Q: What does HSE06 give for the Al1 Mo4 S8 (0 0 1) surface (space group I-4m2) (film thickness 4.8 Å)?
A: The conduction band minimum below the vacuum level is 4.53 eV.

Q: What does r2SCAN+rVV10 give for phi-AgIn2 (space group I4/mcm) (remark: doubtful)?
A: The density of states within about 0.4 eV of the Fermi energy is 0.339 states/eV per atom.

Q: What does PBEsol give for the (100) surface of YTi2Co2 (space group I4/mmm) (4.1 Å film)?
A: The density of states within about 0.2 eV of the Fermi energy is 1.093 states/eV per atom.

Task: estimate the DD-RSH-CAM result for Ag1 B1 C4 N4 (space group P-43m).
Answer: calculated largest energy gap near the Fermi level 9.162 eV and calculated ε(lowest unoccupied) − ε(highest occupied) 9.162 eV

Q: What does EAM (force field) give for Co1 Fe6 (space group I4/mmm)?
A: The volume per atom is 11.6 Å³ per atom.

Q: What does HSE06 give for the (100) surface of In2Ga3As3Sb2 (space group Imm2) (4.2 Å film) (remark: doubtful: it includes the strain energy of another functional's geometry)?
A: The surface energy σ is 0.39 J m⁻².

Task: estimate the MACE-MPA-0 (machine-learned potential) result for Co4 Ir3 (space group R3m).
Answer: modulus of rigidity (Hill average) 134.6 GPa, VRH-averaged elastic modulus E 345.5 GPa, elastic stiffness coefficient c11 531.6 GPa, elastic stiffness coefficient c12 199.8 GPa, elastic stiffness coefficient c13 133.0 GPa and elastic stiffness coefficient c33 427.1 GPa

Task: estimate the HSE06 result for the Au4 Hf1 Mn1 (1 1 0) surface (space group P4/mmm) (film thickness 9.8 Å).
Answer: density of states within about 0.2 eV of the Fermi energy 0.383 states/eV per atom, spin polarization P close to the Fermi level -6.89 % and largest atomic spin magnetic moment 4.509 Bohr magnetons

Task: estimate the PBEsol+DMFT result for Sb substituting for Mo in VMoO5 (space group P4/n) (1 in 4).
Answer: largest paramagnetic-state d-shell local moment at long times 0.667 Bohr magnetons and largest instantaneous d-shell magnetic moment 1.562 Bohr magnetons

Task: estimate the PBEsol result for a (101)-oriented film of O4 Sm1 V1 (thickness: approx. 9 Å).
Answer: magnetic moment per atom 0.83 μB/atom

Q: What does PET-MAD-S 1.6 (machine-learned potential) give for ordered In0.6Ga0.4P (space group Imm2)?
A: The modulus of rigidity (Hill average) is 37.86 GPa, the VRH-averaged elastic modulus E is 96.13 GPa, the Poisson's ratio (Hill) is 0.270, the hardness (Vickers, empirical estimate) is 5.716 GPa, the aggregate compressional wave velocity VP is 5.146 km s⁻¹ and the aggregate shear-wave velocity VS is 2.890 km s⁻¹.

Q: What does HSE06 give for Ga-site Cd (site 2 of 2) in Ag1 Ga2 Se4 (space group I-4) (substitution level 1/10) (remark: doubtful: it relaxed to a cell whose proportions differ from the given one's by over 8%)?
A: The substitution energy is 1.25 eV.

Task: estimate the PBEsol+D3(BJ) result for a neutral Cd-site vacancy (next to 4 S) in Cd3 S3 Te2 Zn2 (space group I-4m2) (30 atoms per supercell).
Answer: calculated largest energy gap near the Fermi level 0.934 eV and calculated ε(lowest unoccupied) − ε(highest occupied) 0.000 eV

Task: estimate the SevenNet-l3i5 (machine-learned potential) result for O-site F (site 4 of 4) in Bi1 La1 O4 (space group P21/c) (substitution level 1/16).
Answer: substitution energy -2.08 eV

Task: estimate the HSE06 result for InSnCrF6 (space group P3).
Answer: calculated bandgap energy 3.61 eV

Q: What does PBEsol give for the (100) surface of CaCo2Si2 (space group I4/mmm) (9.6 Å film)?
A: The E_vac − EF is 4.17 eV.